{"formula": "F6FrRu", "sg": "R-3m", "xc": "r2SCAN+rVV10", "enthalpy of formation [eV per atom]": -2.40}
{"formula": "Co2Ge2Ni", "sg": "P3m1", "xc": "r2SCAN+rVV10", "enthalpy of formation [eV per atom]": -0.06}